Simulation summary

When orthorhombic Hf₂N₂Se (#71) is calculated with mTASK, the computed smallest direct gap is 2.920 eV. When tetragonal Nb₂Ag (#140) (on the lattice of Nb2Pd) is calculated with BEEF-vdW, the computed band gap is 0.00 eV. When rhombohedral Sb₃Se₂ (#166) (-2.4% biaxial strain in the (0001) plane) is calculated with DFT (LDA) (remark: doubtful), the energy relative to the unstrained cell is 5.711 meV/atom. When rhombohedral Be₂Zn₃SSe₄ (#160) is calculated with r²SCAN0, the volume is 19.8 Å³/atom. We ran r²SCAN+rVV10 on trigonal SnPtS₂Te₂ (#156) (remark: doubtful: it relaxed to a cell whose proportions differ from the given one's by over 8%) and found that its formation energy is -0.46 eV/atom. We ran r²SCAN+D3(BJ) on VPtS3Se (P3m1) and found that its bulk modulus is 42 GPa. When monoclinic MgZn₃TeSe₃ (#6) (on the lattice of CdZn3TeSe3) is calculated with DFT-PBEsol, the lowest optical phonon at the zone centre (negative if imaginary) is 50.59 cm⁻¹. When LiAlS2 (R-3m) is calculated with r²SCAN+D4 (remark: doubtful), the hole mass (harmonic mean over directions) is 0.804 m_e. We ran DFT-PBEsol on tetragonal CsRbMg₂Sb₂ (#99) (remark: doubtful) and found that its static dielectric constant is 12.6. When cubic WV (#227) is calculated with HSE03 (remark: doubtful), the mean Fermi velocity is 5.564 10⁵ m/s. We ran r²SCAN+SOC on hexagonal ScZrSnC (#187) and found that its formation energy is -0.88 eV/atom. When tetragonal K₂Ca₂BiAs (#99) (+1.5% biaxial strain in the (001) plane) is calculated with DFT-HSE06, the computed band gap is 1.62 eV. When rhombohedral In₅As₄Sb (#160) is calculated with PET-OMAD-S (machine-learned potential), the bulk modulus is 49 GPa. We ran rVV10 on Sr2P (R-3m) and found that its volume is 41.6 Å³/atom. We ran HSE12 on orthorhombic RuCoAl (#63) (+0.8% biaxial strain in the (001) plane) and found that its computed band gap is 0.00 eV. We ran rVV10 on triclinic AsSe₂S₃F (#1) (remark: doubtful) and found that its mean electron effective mass is 0.81 m_e. We ran PET-OMat-S (machine-learned potential) on tetragonal LaPd₅P (#123) and found that its elastic constant C44 is 27.27 GPa, its Poisson's ratio (Hill average) is 0.367, its longitudinal speed of sound in a polycrystal is 4.187 km/s, its transverse speed of sound in a polycrystal is 1.921 km/s and its elastic Debye temperature is 248.2 K. When AlB3P4 (Cm) (+0.8% biaxial strain in the (010) plane) is calculated with DFT-PBEsol, the volume is 13.7 Å³/atom. We ran DD-r²SCANH on Cs2OsO2F4 (C2/m) and found that its computed band gap is 5.65 eV. When orthorhombic CsPSSe₂ (#71) is calculated with B3PW91, the computed smallest direct gap is 2.865 eV. We ran DFT-HSE06 on tetragonal CaAuAlSi₂ (#119) and found that its density of states within about 0.2 eV of the Fermi level is 0.174 states/eV per atom. We ran SevenNet-0 (machine-learned potential) on tetragonal Y₃RuNi₂ (#123) and found that its volume is 19.7 Å³/atom. When RuW3CN3 (P-6m2) (on the lattice of NbW3CN3) is calculated with BEEF-vdW, the density of states within about 0.2 eV of the Fermi level is 0.649 states/eV per atom. We ran DFT-HSE06 on Y2IrSi (Amm2) (+2% uniaxial strain along [001]) and found that its density of states within about 0.2 eV of the Fermi level is 0.463 states/eV per atom, its mean Fermi velocity is 3.857 10⁵ m/s, its energy relative to the unstrained cell is 2.219 meV/atom and its uniaxial stress, positive in tension is 1.611 GPa. We ran mBEEF on Gd3GaO6 (Cm) and found that its net magnetic moment is 2.10 μB/atom. When Ba2ZrGeO6 (Fm-3m) (on the lattice of Ba2ZrSnO6) is calculated with revPBE0, the computed smallest direct gap is 5.400 eV. We ran PET-OMat-S (machine-learned potential) on cubic Ti₂NbSn (#225) and found that its volume is 18.0 Å³/atom. We ran sX-LDA on trigonal Sn₃Ge₈Pb (#156) (-2.25% biaxial strain in the (11-20) plane) and found that its computed band gap is 0.00 eV. We ran DFT-r2SCAN on monoclinic CuGe₂Sb₃ (#8) and found that its density of states within about 0.4 eV of the Fermi level is 0.162 states/eV per atom and its highest zone-centre vibration of the computed cell is 227.0 cm⁻¹. We ran DFT-HSE06 on Sr2CaSb2 (Cmc21) and found that its computed smallest direct gap is 1.873 eV. When tetragonal ZrVLi (#129) (at 2.5 GPa) is calculated with DFT-r2SCAN, the volume is 17.9 Å³/atom. When rhombohedral LaZrN₂ (#166) is calculated with MACE-MPA-0 (machine-learned potential) (remark: without LO-TO splitting), the highest zone-center phonon frequency is 491 cm-1.